Interstitial Ru in diamond cubic Si (Fd-3m) (charge 0, spin 1, about Td symmetry, nucleus: Si with 4 Si at 2.35 to 2.36 Å, 5.93 Å from the atom with the most spin, mean of 12 alike) was studied in r²SCAN on HSE06 geometries (remark: the isotropic part lacks core polarization), where its isotropic ²⁹Si hyperfine coupling a equals -2.91 MHz and its axial ²⁹Si hyperfine coupling b (A∥ = a + 2b) equals -0.38 MHz.